ZB GaAs, Ga on the As site complexed with As-site Si, charge +1, spin 1, about Cs symmetry, nucleus: As with 4 Ga at 2.43 to 2.47 Å, 4.11 Å from the atom with the most spin, mean of 2 alike by r2SCAN on HSE06 geometries (remark: the ground state is unsure) -> quadrupole coupling eQVzz/h of ⁷⁵As 17.8 MHz, net spin on the atom (in its Voronoi cell) 0.050 electrons